1. Co1 Mn3 O8 (space group P6_3mc): r²SCAN+U E_hull 92 meV per atom, ρ_calc 4.94 g/cm^3
2. In5 Sn1 (space group C2/m), 119Sn Mössbauer spectroscopy: DFT-r2SCAN Sn isomer shift δ (vs. CaSnO3 or SnO2) 2.61 mm/s, tin quadrupole splitting Δ 0.67 mm/s, Vzz at the Sn nucleus -7.89 ×10²¹ V/m², quadrupole asymmetry parameter for tin 0.43
3. Ga1 S1 Se1 (space group P1): r²SCAN+rVV10 average net Bader charge per Ga atom 1.20 e, average net Bader charge per Se atom -0.32 e, average net Bader charge per S atom -0.87 e
4. O12 P4 V1 (space group C2/c): r²SCAN+U dNN(P–O) 1.45 Å, dNN(V–O) 1.88 Å
5. Cl1 Cs1 O2 Se1 (space group P2_1/m): DFT-r2SCAN Vzz at the Cl nucleus 14.7 ×10²¹ V/m², quadrupole asymmetry parameter for chlorine 0.07, Cl NQCC (absolute value) 29.0 MHz, highest Cl NQR frequency 14.5 MHz, Vzz at the O nucleus 11.6 ×10²¹ V/m², quadrupole asymmetry parameter for oxygen 0.81
6. Ni1 Pd1 Te3 (space group Pm): DFT-r2SCAN spectral width of the indefinite-permittivity range 0.00 eV, mean imaginary dielectric constant ε₂ due to interband transitions at wavelengths of 800 to 2500 nm 51
7. La3YCu4 (space group P4/mmm): DFT-r2SCAN imaginary dielectric function ε2 (interband only) at 3 eV 8.8, imaginary dielectric function ε2 (interband only) at 5 eV 8.1
8. La1 Rh1 Sn3 (space group P2/m): DFT-r2SCAN plasma energy 3.64 eV, Fermi-surface rms average of vF 5.20 ×10⁵ m/s, ρ0 × λ 21.2 ×10⁻¹⁶ Ω m², smallest principal plasma frequency 2.62 eV, ωp,max 4.25 eV, resistivity–mean free path product along the best axis 16.2 ×10⁻¹⁶ Ω m²
9. Ag1 Ca3 Ga3 Si2 (space group P-62m): DFT-r2SCAN per-atom electron population of the occupied Ag(4d) states 9.7, normalized first moment of the occupied Ag 4d projected density of states about EF -5.42 eV, per-atom electron population of the occupied Ga(4s) states 1.3, normalized first moment of the occupied Ga 4s projected density of states about EF -6.36 eV, per-atom electron population of the occupied Ga(4p) states 2.5, normalized first moment of the occupied Ga 4p projected density of states about EF -3.03 eV
10. perovskite-type YRh3B: DFT-r2SCAN T_ord (mean field) 120 K, Weiss temperature θW 120 K, bandwidth of spin-wave excitations 485 meV
11. SrPd4Zn6 (space group P-6m2): DFT-r2SCAN plasma energy 5.94 eV, Fermi-surface rms average of vF 7.77 ×10⁵ m/s, ρ0 × λ 11.3 ×10⁻¹⁶ Ω m², smallest principal plasma frequency 5.56 eV, ωp,max 6.63 eV, resistivity–mean free path product along the best axis 9.87 ×10⁻¹⁶ Ω m²
12. Hf1 Li1 O3 Rb1 (space group Cmcm): DFT-r2SCAN hole effective mass along [100] 2.3 m0, c-axis hole effective mass 5.2 m0, hole eff. mass (b direction) 18 m0